First-principles data

Compound & System & Functional & Remark & Shortest Ru-Ru bond distance [angstrom] & Largest bond length d(Ru–Ru) [angstrom] & Ruthenium–carbon bond distance to the adsorbate [angstrom] \\
\hline
clean (0001) surface of ruthenium & surface Ru atom (bonded to 9 Ru, and to C of the adsorbate; level with the adsorbate-free surface's top heavy atom) beside the adsorbed product of the step Ru(EtCp)2 → Ru(EtCp)* + EtCp*, 0.99 nm⁻² coverage & r2SCAN+rVV10 & the product may have lower forms & 2.57 & 2.75 & 2.16 \\